Computed values

Pd2Cu2Zn7 (space group Imm2) was studied in r2SCAN meta-GGA, where its product of resistivity and electron mean free path along the least favourable axis equals 11.7 ×10⁻¹⁶ Ω m².
ScHf3Al8 (space group P3m1) was studied in r2SCAN meta-GGA, where its Sc 3d partial density of states at the Fermi level per eV per Sc atom equals 0.82, its Hf 5d partial density of states at the Fermi level per eV per Hf atom equals 0.95 and its Al 3p partial density of states at the Fermi level per eV per Al atom equals 0.090.
Within r2SCAN+U+rVV10 shifted to the HSE06 gap, NaTlMoCl6 (space group P-31c) is found to have a calculated absorption onset relative to the band gap of 0.25 eV, a photon energy at which the direct absorption coefficient reaches 10 μm⁻¹ of 3.06 eV, an α at 589 nm (direct transitions only) of 0.73 per μm and a η_max of an ideal 0.5 μm thick solar cell (direct transitions only) of 18.8 %.
Within r2SCAN meta-GGA, GdTa3O9 (space group Pnma) is found to have a formation energy per atom of -3.3 eV per atom.
Within r2SCAN+rVV10, C10H10O6 (space group C2/c) is found to have a volume of 9 Å³ per atom.
Se (selenium) (space group C2221) was studied in r2SCAN+rVV10, where its m_e* along a equals 0.78 m_e, its m_e*[001] equals 0.78 m_e and its electron effective mass m_e* along the b direction equals 1.2 m_e.
Within r2SCAN+rVV10, C2H8NO5P (space group P21/c) is found to have an E_hull of 91 meV atom⁻¹, a cohesive energy of 4.35 eV per atom and a mass per unit volume of 1.73 g/cc.
Within r2SCAN meta-GGA, Ca2ZrTiAs4 (space group P2/m) is found to have an elastic constant C11 of 139 GPa, an elastic constant C12 of 38.9 GPa, an elastic constant C13 of 51.4 GPa, an elastic constant C22 of 141 GPa, an elastic constant C23 of 51.7 GPa and an elastic constant C33 of 130 GPa.
Sn-119 Moessbauer spectrometry of PtAu14Sn (space group Amm2) was studied in r2SCAN meta-GGA, where its Sn isomer shift δ (vs. CaSnO3 or SnO2) equals 1.93 mm/s, its quadrupolar splitting for Sn equals 0.67 mm/s, its EFG tensor eigenvalue V_zz for Sn equals -7.79 ×10²¹ V/m² and its asymmetry parameter η of the Sn EFG tensor equals 0.45.
Ca2PtZn5 (space group Cmcm) was studied in r2SCAN meta-GGA, where its shear modulus of elasticity equals 21.4 GPa, its Young's modulus (Y) equals 58.1 GPa, its Poisson's ratio ν equals 0.36, its mass per unit volume equals 6.53 g/cc, its bulk modulus (K) equals 66.8 GPa and its A^U equals 1.7.
Within r2SCAN meta-GGA, Ba3MgNb2O9 (barium magnesium niobate) (space group P-3m1) is found to have an in-plane (ab) hole effective mass of 2.1 m_e and a m_h* (∥ c) of 2.1 m_e.
YCo3Ga2 (space group P6/mmm) was studied in r2SCAN meta-GGA, where its average Bader volume per Y atom equals 14.8 Å³, its average Bader volume per Co atom equals 14.3 Å³ and its average Bader volume per Ga atom equals 15.5 Å³.